crystal, case, functional, remark, log10 uptake rate on Mo(110) minus log10 uptake rate on Si3N4 at 250 °C, log10 uptake rate on Mo(110) minus log10 uptake rate on Si3N4 at 400 °C, log10 uptake rate on Mo(110) minus log10 uptake rate on Si3N4 at 550 °C
clean Mo(110) vs. a-Si3N4 bearing 4.3 NH2/nm² and 4.3 NH/nm², "initial uptake of MoCl5 after the inhibitor aniline (100 Pa; a layer with a one-molecule gap in each cell wherever it stays), gas-phase precursor at a pressure of 10 Pa", transition-state theory on optB88-vdW//r²SCAN+rVV10 (no better than guessing on published processes), "r2SCAN+rVV10 missed its lab check on sticking probabilities; first steps on ideal surfaces, not a film's selectivity; one patch of a glass that a learned potential made; the slab has a lower form; this approach missed its lab check on selectivity; uptake on Mo(110) may be too high; uptake on Si3N4 may be too high", 0.0, 0.0, 0.4